We ran r2SCAN on NbTa2O7F in Cmmm, No. 65 and found that its average Bader charge of Ta is 3.10 e, its average Bader charge of Nb is 2.97 e, its average Bader charge of O is -1.20 e and its average Bader charge of F is -0.76 e.
We ran r2SCAN on MnTa4C2S4 in P2/m and found that its average Bader charge of Mn is 1.27 e, its average Bader charge of Ta is 1.83 e, its average Bader charge of C is -2.04 e and its average Bader charge of S is -1.13 e.
When In7GaO12 in C2/c is calculated with r2SCAN, the average Bader charge of In is 1.95 e, the average Bader charge of Ga is 1.99 e and the average Bader charge of O is -1.30 e.
When KIn(C2O4)2·4H2O in I41/a, No. 88 is calculated with r²SCAN+rVV10, the average Bader charge of K is 0.89 e, the average Bader charge of In is 2.09 e, the average Bader charge of H is 0.62 e, the average Bader charge of C is 1.75 e and the average Bader charge of O is -1.25 e.
When URhAl in P-62m is calculated with r2SCAN, the average Bader charge of U is 1.29 e, the average Bader charge of Rh is -2.43 e and the average Bader charge of Al is 1.14 e.
We ran r²SCAN+U on VTi2Na3O6 in P-1, No. 2 and found that its average Bader charge of Na is 0.86 e, its average Bader charge of Ti is 2.14 e, its average Bader charge of V is 1.55 e and its average Bader charge of O is -1.40 e.
We ran r²SCAN+U on manganese orthostannate (Mn2SnO4) in Pbam, No. 55 and found that its average Bader charge of Mn is 1.52 e, its average Bader charge of Sn is 2.53 e and its average Bader charge of O is -1.39 e.
When In2ReH5 in I4mm, No. 107 is calculated with r²SCAN+rVV10, the average Bader charge of Re is 0.25 e, the average Bader charge of In is 0.64 e and the average Bader charge of H is -0.30 e.
We ran r2SCAN on TcRuLi4O6 in C2, No. 5 and found that its average Bader charge of Li is 0.90 e, its average Bader charge of Ru is 1.63 e, its average Bader charge of Tc is 2.07 e and its average Bader charge of O is -1.22 e.
We ran r2SCAN on dietzeite (Ca2CrO4(IO3)2·H2O) and found that its average Bader charge of Ca is 1.68 e, its average Bader charge of Cr is 2.18 e, its average Bader charge of H is 0.63 e, its average Bader charge of I is 2.70 e and its average Bader charge of O is -1.11 e.
When AlZr3 in Pm-3n, No. 223 is calculated with r2SCAN, the average Bader charge of Zr is 0.47 e and the average Bader charge of Al is -1.42 e.
When SnCrO4 in I-4m2, No. 119 is calculated with r²SCAN+U, the average Bader charge of Cr is 2.09 e, the average Bader charge of Sn is 2.63 e and the average Bader charge of O is -1.18 e.
When AuMn5S8 in F-43m, No. 216 is calculated with r2SCAN, the average Bader charge of Mn is 1.32 e, the average Bader charge of Au is 0.27 e and the average Bader charge of S is -0.86 e.
When chromium mononitride (CrN) in I4/m, No. 87 is calculated with r2SCAN, the average Bader charge of Cr is 1.45 e and the average Bader charge of N is -1.45 e.
When Ni15Mn4Si in P4/mmm, No. 123 is calculated with r2SCAN, the average Bader charge of Mn is 0.68 e, the average Bader charge of Ni is -0.21 e and the average Bader charge of Si is 0.42 e.
We ran r2SCAN on PrRhIn5 in P4/mmm and found that its average Bader charge of Pr is 1.23 e, its average Bader charge of Rh is -0.99 e and its average Bader charge of In is -0.05 e.